First-principles data

* WSi₂ (space group I4/mmm), C11b-type structure, isotropic in-plane tensile strain in (110), perpendicular lattice spacing optimized: r2SCAN biaxial elastic modulus M at small strain 617 GPa
* TiSi2 (space group Fddd), C54 structure, axes b < a < c, in biaxial tension in (010), equal strains in the plane, free along its normal: r2SCAN biaxial elastic modulus M at small strain 386 GPa
* TaN (space group P6̄m2), WC structure, (0001) biaxial tension, equal in-plane strains, zero out-of-plane normal stress: r2SCAN biaxial elastic modulus M at small strain 841 GPa
* GaN (space group P6₃mc), wurtzite-type, equal biaxial tensile strain parallel to (0001), out-of-plane lattice parameter optimized: r2SCAN biaxial elastic modulus M at small strain 447 GPa
* W (space group Im3̄m), (111) equi-biaxial tensile straining with free Poisson relaxation perpendicular to the plane: r2SCAN biaxial elastic modulus M at small strain 575 GPa